Q: What does ωB97X-D3(BJ) give for the product complex of the gas-phase protolysis Ir(acac)(CO)2 + HBr → IrBr(CO)2 + Hacac (singlet; Hacac: acetylacetone (enol), acac: acetylacetonate)?
A: The H–O separation for the bond created by the reaction is 0.99 Å and the Mayer bond order (MBO) of the H–O bond created during the reaction is 0.91.

Task: estimate the ωB97X-D3(BJ) result for vapor-phase CH3OH addition to OsO4 producing OsO3(CH3O)(OH).
Answer: interatomic distance of the former H–O bond in the product 1.89 Å, Mayer bond order of the broken H-O bond in the product 0.02, product Os-O bond length (bond formed by the reaction) 1.96 Å, Os–O Mayer bond order in the product (new bond) 0.82, product H-O bond length (bond formed by the reaction) 0.97 Å and H–O Mayer bond order in the product (new bond) 0.94